Computed values

An N atom (bonded to 2 C, and to Si of the surface) of intact adsorbed pyridine on amorphous Si3N4 with 4.3 NH2 and 4.3 NH per nm² (coverage 0.86 per nm²) was studied in r²SCAN ΔSCF on r²SCAN+rVV10 geometries (remark: its lab check passed, but had no case like this; one small patch, and a learned potential made the glass; the surface is metastable, as it has a lower form), where its initial-state contribution to the substrate-referenced nitrogen 1s binding-energy shift equals 2.87 eV.
Within r²SCAN+rVV10, the reaction Si2H6(g) → Si2H5* + H* (dissociative adsorption) at the two atoms of one dimer (bare Si and bare Si) on clean Si(001)-2x1, one Ge in the nearest non-bonded like site of the top layer (2.36 nm² surface cell) is found to have a d_Si-Si (new bond, final state) of 2.34 Å and a product-state bond length of the newly formed H–Si bond of 1.49 Å.
Within LDA on r²SCAN+rVV10 geometries, the Fe_Ti–V_O defect dipole at a (100) 180° ferroelectric domain wall in tetragonal PbTiO$_3$ (a and b fixed to the SrTiO$_3$ lattice, charge state +1, defect pair at (0.5, 0.5, 0.5) and (0.5, 0.5, 0) in the nonpolar parent cell, wall area 65 Å² per pair, wall kept planar during motion) (remark: not checked against measurements; the defect partly reverses its neighbours; uncorrected for its images' field, which can attract the wall; may not be converged with the cell's length) is found to have a migration barrier for the domain-wall step through the defect, easier direction of 0.228 eV, an E$_a$ for the wall step through the defect, harder direction of 0.232 eV, a largest overall uphill energy for the domain wall to get past the defect, easier of the two directions of 0.560 eV and a largest overall uphill energy for the domain wall to get past the defect, harder of the two directions of 0.654 eV.
Within transition-state theory on r²SCAN+rVV10, the reaction [C2H5O]* + MoCl5 → Cl* + [C2H5O]MoCl4 at a full inhibitor layer of ethanol (bound by EtOH + OH* → C2H5O* + H2O; 3.4 per nm²) on amorphous SiO$_2$ surface bearing 4.1 OH groups per nm² (surface cell area 1.45 nm², p = 10 Pa) (remark: not checked against measurements; one patch of a glass that a learned potential made; the slab has a lower form; with estimated vibrations) is found to have an Arrhenius activation energy of the reaction from the adsorbed state at 400 °C of 1.02 eV, a log10 of the forward prefactor in s⁻¹ at 400 °C, with the adsorbed state as the initial state of 11.1, a log k (base 10, k in s⁻¹) for the surface reaction from the adsorbed state at 400 °C of 3.5, a log k$_b$ (base 10, backward reaction, s⁻¹) at 400 °C of 3.9 and a log10 of the probability of reaction per gas-surface collision at 400 °C of -9.4.
Within r2SCAN meta-GGA, ruthenium interstitial in amorphous Ta$_2$O$_5$ (charge q = -1, E$_F$ − E$_{VBM}$ = E$_g$/2, mean of the per-cell minimum-energy sites) (remark: not checked against measurements; a learned potential made the glass; charge or spin leaves the guest in some cells) is found to have a solution energy relative to bulk Ru of 4.24 eV and an incorporation energy relative to an isolated Ru atom of -2.03 eV.
Within DFT-LDA, layered hexagonal AlN alloyed with Dy (33.3% of the cation sublattice), flat layers imposed (no applied stress, one SQS realization with cell contents Al$_{32}$Dy$_{16}$N$_{48}$) (remark: not checked against measurements) is found to have a lattice constant a of 3.501 Å and a c lattice parameter of 4.498 Å.
cleavage of free TeI$_3$⁺ into TeI$_2$ and I with the charge retained on the I fragment was studied in ωB97M-V//ωB97X-D3(BJ) (remark: not checked against measurements), where its 0 K dissociation energy equals 3.47 eV.
the surface reaction SiCl$_3$CH$_3$* → CH$_3$* + SiCl$_3$* on the Si termination of TiSi(210) indexed with b < c < a was studied in RPBE//rev-vdW-DF2 (remark: a lower path, on which other bonds change too, may exist), where its apparent activation barrier, referenced to the gas-phase reactant equals 2.58 eV.